formula & case & method & remark & thermochemical threshold at 0 K [eV] \\
\hline
gas-phase ion-pair formation e⁻ + InH(NMe2) → InH⁻ + NMe2⁺ (rearranged) + e⁻ & - & r2SCAN-D4//ωB97X-D3(BJ) & not checked against measurements & 6.63 \\
gas-phase dissociative ionization e⁻ + SiH3(NsBu2) → SiH3⁺ + NsBu2 + 2 e⁻ & - & CCSD(T)//ωB97X-D3(BJ) & not checked against measurements & 11.81 \\
gas-phase dissociative ionization e⁻ + Pd(OH)(dmap) → Pd(OH)⁺ + dmap + 2 e⁻ & dmap: 1-dimethylamino-2-propoxo & PBE0-D3(BJ)//ωB97X-D3(BJ) & not checked against measurements; the double hybrid and the other functionals disagree & 11.78 \\
gas-phase dissociative ionization e⁻ + SiMe3(tBu) → SiMe3⁺ + tBu + 2 e⁻ & - & CCSD(T)//ωB97X-D3(BJ) & not checked against measurements & 9.85 \\
gas-phase ion-pair formation e⁻ + S(NHMe)(NEtMe) → S(NHMe)⁻ + NEtMe⁺ (rearranged) + e⁻ & - & ωB97M-V//ωB97X-D3(BJ) & not checked against measurements & 6.21 \\
gas-phase ion-pair formation e⁻ + CoCp(C2Me2) → Co(C2Me2)⁺ + Cp⁻ + e⁻ & C2Me2: 2-butyne & B2GP-PLYP-D3(BJ)//ωB97X-D3(BJ) & not checked against measurements; a ground state's spin is unsure; spin-contaminated & 7.57 \\
gas-phase dissociative electron attachment e⁻ + MgPhCl → MgCl + Ph⁻ & - & ωB97M-V//ωB97X-D3(BJ) & not checked against measurements & 2.05 \\
the gas-phase dissociative ionization e⁻ + YH(NMe2)2 → YH(NMe2) + NMe2⁺ (rearranged) + 2 e⁻ & - & CCSD(T)//ωB97X-D3(BJ) & not checked against measurements & 9.52 \\
gas-phase dissociative ionization e⁻ + Sc(NMe2)3 → Sc(NMe2)2⁺ + NMe2 + 2 e⁻ & - & PBE0-D3(BJ)//ωB97X-D3(BJ) & not checked against measurements & 8.86 \\
gas-phase dissociative electron attachment e⁻ + LaCp2H → LaCp2 + H⁻ & - & ωB97M-V//ωB97X-D3(BJ) & not checked against measurements & 2.26 \\
gas-phase dissociative ionization e⁻ + La(NMe2)2(OH) → La(NMe2)(OH)⁺ + NMe2 + 2 e⁻ & - & B2GP-PLYP-D3(BJ)//ωB97X-D3(BJ) & not checked against measurements & 8.11 \\
the gas-phase dissociative ionization e⁻ + ScCl2(NiPr2) → ScCl2 + NiPr2⁺ (rearranged) + 2 e⁻ & - & ωB97M-V//ωB97X-D3(BJ) & not checked against measurements & 8.54 \\
gas-phase ion-pair formation e⁻ + AlMe2(NC4H8) → AlMe(NC4H8)⁺ + CH3⁻ + e⁻ & ligand: pyrrolidino & ωB97M-V//ωB97X-D3(BJ) & not checked against measurements & 9.64 \\
heterolytic Si–tBu cleavage of gas-phase Si(tBu)Cl$_3$ by electron impact, yielding SiCl$_3$⁻ and the tert-butyl cation with the electron scattered & - & CCSD(T)//ωB97X-D3(BJ) & not checked against measurements & 7.64 \\
gas-phase dissociative ionization e⁻ + VCpF → VF + Cp⁺ + 2 e⁻ & - & r2SCAN-D4//ωB97X-D3(BJ) & not checked against measurements & 12.67 \\
the gas-phase dissociative electron attachment e⁻ + Sb(NEtMe)2(OH) → Sb(NEtMe)(OH)⁻ + NEtMe & - & B2GP-PLYP-D3(BJ)//ωB97X-D3(BJ) & not checked against measurements & 1.38 \\